Computed values

| Formula | Method | Shear modulus μ [GPa] | Elastic modulus [GPa] |
|---|---|---|---|
| marcasite-type ruthenium diantimonide | DFT-r2SCAN | 88 | 215 |